Computed values

Q: What does DFT (r2SCAN) give for the AlBaNbO6Sr(110) surface (F-43m) (remark: may be polar)?
A: The surface energy is 3.5 J/m2.

Q: What does r2SCAN+rVV10 give for the As2BIn(211) surface (I-42d)?
A: The surface energy is 1.0 J/m2.

Q: What does DFT (r2SCAN) give for the Ag9Li3Te2(001) surface (P2_1/m)?
A: The surface energy is 0.5 J/m2.

Task: estimate the DFT (r2SCAN) result for the (100) surface of CaLuCuS3 (Pnma).
Answer: surface energy 0.7 J/m2

Task: estimate the DFT (r2SCAN) result for the AlMnPt2(213) surface (I4/mmm).
Answer: surface energy 1.7 J/m2

Q: What does DFT (r2SCAN) give for the GaGeV(110) surface (Fdd2)?
A: The surface energy is 1.4 J/m2.

Task: estimate the r2SCAN+rVV10 result for the AlGeS3(0001) surface (R-3).
Answer: surface energy 0.2 J/m2

Task: estimate the DFT (r2SCAN) result for the AgCl32Cs15I16Pd8(011) surface (Cm).
Answer: surface energy 0.1 J/m2

Task: estimate the r2SCAN+rVV10 result for the AlGaTe2(0001) surface (R3m).
Answer: surface energy 0.1 J/m2

Task: estimate the DFT (r2SCAN) result for the (001) surface of C16 Zr2Ni (I4/mcm) (no spin).
Answer: surface energy 2.0 J/m2

Q: What does DFT (r2SCAN) give for the BaLaS2(0001) surface (R-3m)?
A: The surface energy is 0.9 J/m2.

Task: estimate the DFT (r2SCAN) result for the (01-12) surface plane of CaSe (calcium monoselenide) (R-3m).
Answer: surface energy 0.6 J/m2